r²SCAN run on Ti5Ge3 [#162], In-for-Ge substitution, 1 in 18 finished: lattice constant a = 7.572 Å, lattice constant c = 5.214 Å, mean distance from the doped site to its 11 nearest neighbours = 2.831 Å, change in volume per atom = 1.064 %
HSE run on Ba7Sb4O [C2/m], neutral Sb vacancy (8-fold site), 36-atom cell finished: calculated widest gap near the Fermi level = 0.762 eV, calculated gap between filled and empty levels = 0.000 eV
LDA run on YAl [#63], (001) surface, 4.4 Å film finished: density of states within about 0.2 eV of the Fermi level = 1.220 states/eV per atom
LDA run on TiNi2Cu [#123] (remark: doubtful: it includes the strain energy of another functional's geometry) finished: formation energy = -0.31 eV/atom
rVV10 run on Ga8TeSe5S2 [#1], Cd-for-Ga substitution (site 6 of 8), 1 in 16 (remark: doubtful: the moment doesn't fit the electron count, so bands are partly filled on this k-mesh) finished: net spin moment of the cell = 0.534 μB, largest spin moment on one atom = 0.035 μB
GGA-PBEsol run on Ba2Au6AgZn [C2/m], (010) surface, 13.8 Å film finished: mean distance to the nearest neighbour = 2.680 Å, distance between the film's outermost nuclei = 12.71 Å, shortest distance between two atoms = 2.478 Å
rev-vdW-DF2 run on Mg2YAg [F-43m], (110) surface, 12.4 Å film (remark: doubtful: it includes the strain energy of another functional's geometry) finished: surface energy = 1.02 J/m2
r²SCAN run on CoPdNi2 [#156], (11-20) surface, 6.4 Å film finished: density of states within about 0.2 eV of the Fermi level = 0.849 states/eV per atom, spin polarisation near the Fermi level = -66.93 %, largest spin moment on one atom = 2.219 μB